At the ωB97X-D3(BJ) level, gaseous Cu(acac)(py)⁺ (doublet, cation of: (acetylacetonato)(pyridine)copper) shows a Cu partial atomic charge (Hirshfeld) of 0.71 e, a Hirshfeld fragment charge q(acac) of -0.05 e, a HPA charge on the py ligand of 0.34 e, a Hirshfeld atomic spin population of copper of 0.66, a Hirshfeld fragment spin population of acac of 0.30 and a Hirshfeld α−β population summed over the C5H5N ligand of 0.04.
At the ωB97X-D3(BJ) level, gaseous Cu(thd)2 (name: bis(2,2,6,6-tetramethyl-3,5-heptanedionato)copper) shows a Cu partial atomic charge (Hirshfeld) of 0.65 e, a Hirshfeld charge on each 2,2,6,6-tetramethyl-3,5-heptanedionato ligand of -0.32 e, a Hirshfeld atomic spin population of copper of 0.70 and a Hirshfeld spin population on each 2,2,6,6-tetramethyl-3,5-heptanedionato ligand of 0.15.